Calculated properties

Ga3AuPd4Sr2 (P-4m2), Va(Sr)^{0}, periodic cell with 30 atoms
functional: EV93
electronic density of states near the Fermi level (within about 0.4 eV): 0.419 states/eV per atom

Heusler SnCo2Mn, Ge(Co), site fraction 1/16
functional: SevenNet-l3i5 (machine-learned potential)
ΔE_sub: 1.88 eV

Ga2Mg5Ca (Immm), Ge(Ga), site fraction 1/6
functional: DFT-PBEsol
ΔE_sub: -0.31 eV

PbHgO3 (11-20) surface (R-3), 11.6 Å thick
functional: DFT-HSE06
VBM depth below vacuum: 7.37 eV

Sn2Pb3S3Te2 (Cm), P(S) (next to 5 Pb and 1 Sn), site fraction 1/9
functional: PET-OMat-S (machine-learned potential)
ΔE_sub: 1.31 eV

Cd2Au4Ca (100) surface (I4/mmm), 7.1 Å thick
functional: r2SCAN+SOC
remark: doubtful: it includes the strain energy of another functional's geometry
γ_surf: 1.01 J/m^2

Hf3Te2 (I4/mmm)
functional: rev-vdW-DF2
electronic density of states near the Fermi level (within about 0.4 eV): 0.607 states/eV per atom

CuAl2-type In2Ag, Sc(Ag), site fraction 1/8
functional: DFT-r2SCAN
average of the 10 shortest interatomic distances from the doping site: 3.007 Å
relative variation of the volume per atom: 1.662 %

NpLi2Na2O5 (010) surface (Cm), 4.5 Å thick
functional: HSE12s
maximum site-projected spin moment: 1.034 μ_B

Cu3Sr2O5 (Cmmm), S(O) (site 2 of 3), site fraction 1/20
functional: DFT (LDA)
remark: doubtful: it includes the strain energy of another functional's geometry
ΔE_sub: 2.74 eV

Ta2Ru (P4/mmm), (110) surface, 6.7 Å film
functional: DFT-r2SCAN
remark: doubtful
electronic density of states near the Fermi level (within about 0.2 eV): 0.939 states/eV per atom

Co5Rh2Ru3 (P3m1), Au(Co) (site 3 of 5), 20% Au substitution
functional: DFT-r2SCAN
spin polarization around the Fermi energy: -6.49 %
maximum site-projected spin moment: 2.069 μ_B

Nb2Zr2CN3 (11-20) surface (R3m), 4.8 Å thick
functional: DFT-PBEsol
γ_surf: 2.92 J/m^2

Pb2KC2O6F (P6_3/mmc)
functional: HSE06+D3
electron effective mass m*: 0.56 m_0

SnMnMg (P4/nmm), Cd(Mg), site fraction 1/8
functional: DFT (LDA)
electronic density of states near the Fermi level (within about 0.4 eV): 0.801 states/eV per atom
spin polarization around the Fermi energy: -26.94 %
total magnetic moment per cell: 24.41 μ_B
maximum site-projected spin moment: 3.101 μ_B

enargite-type Cu3SbS4, Bi(S) (site 3 of 3), site fraction 1/16
functional: DFT-r2SCAN
average of the 4 shortest interatomic distances from the doping site: 2.717 Å
relative variation of the volume per atom: 3.346 %